Simulation summary

According to DFT-HSE06, Ba₂WP₃ (C2/m) has a calculated minimum direct band gap of 0.56 eV.